Simulation summary

| crystal | case | theory | remark | electronic energy of the intermediate (bond intact, new non-water ligand on the metal) relative to separated reactants [kJ/mol] | electronic energy of the product complex relative to the isolated reactants [kJ/mol] |
|---|---|---|---|---|---|
| Ga–N bond breaking in Ga(OH)₂(H₂O)-NHGa(OH)₂(H₂O) (GaN model cluster) by H₂O₂(aq) with its O–O bond retained | plus 3 explicit H2O, etchant conc. 1 M, route beginning with attachment of the incoming group to the metal | ωB97M-V/SMD//B3LYP-D4 | this method missed its lab check; includes the metal's uptake of water; the metal may hold too few waters; forms with a further bridge, which can be much lower, were left out | -83.3 | -90.1 |